First-principles data

Compound; Symmetry; Functional; Result; lab value
KCo2O4H; P-3m1; r2SCAN; "D_calc 4.98 g/cm3; atomisation energy per atom 4.32 eV/atom"; -
Hg3Os; Pm-3m; r2SCAN; "D_calc 17.70 g/cm3; ΔE vs. competing phases 767 meV/atom; atomisation energy per atom 1.61 eV/atom; N(EF) 0.29 per eV per atom"; -
B2 AuEr; -; r2SCAN; "D_calc 13.66 g/cm3; ΔE vs. competing phases 31 meV/atom; N(EF) 0.45 per eV per atom"; -
AgScS2; P-3m1; r²SCAN+rVV10; "D_calc 4.75 g/cm3; ΔE vs. competing phases -15 meV/atom; atomisation energy per atom 4.82 eV/atom"; -
A15 GaNb3; -; PBE; "D_calc 8.32 g/cm3; ΔE vs. competing phases 41 meV/atom; atomisation energy per atom 6.08 eV/atom; N(EF) 1.71 per eV per atom"; -
B2Co2GdNi; Cmmm; r2SCAN; "D_calc 8.98 g/cm3; ΔE vs. competing phases 38 meV/atom; atomisation energy per atom 5.49 eV/atom; N(EF) 0.25 per eV per atom"; -
NSnSr3; Pm-3m; r2SCAN; "D_calc 4.58 g/cm3; ΔE vs. competing phases -30 meV/atom; N(EF) 0.77 per eV per atom"; -
Al2LiTe4Tl; I422; r²SCAN+rVV10; "D_calc 5.51 g/cm3; ΔE vs. competing phases 71 meV/atom; atomisation energy per atom 3.30 eV/atom"; -
rhombohedral Bi2Se3; R-3m; r²SCAN+D3; "D_calc 7.48 g/cm3; ΔE vs. competing phases -73 meV/atom"; density = 7.51 g/cm³ (tetradymite)
K2NiF6; Fm-3m; r²SCAN+U; "D_calc 3.21 g/cm3; ΔE vs. competing phases -106 meV/atom"; -
Br6CeLi2; P-31m; r²SCAN+rVV10; "D_calc 4.23 g/cm3; ΔE vs. competing phases 23 meV/atom; atomisation energy per atom 3.56 eV/atom"; -
OsPdAs4; Pc; r²SCAN+rVV10; "D_calc 9.24 g/cm3; atomisation energy per atom 4.51 eV/atom"; -